DFT results

According to PET-OMat-S (machine-learned potential), ordered AlP<sub>0.625</sub>As<sub>0.375</sub> (space group Cm, monoclinic) has a bulk modulus of 76 GPa.

At the MACE-MPA-0 (machine-learned potential) level, Sc<sub>4</sub>Pd<sub>2</sub>CuIn (space group R-3m, rhombohedral) shows a bulk modulus of 77 GPa.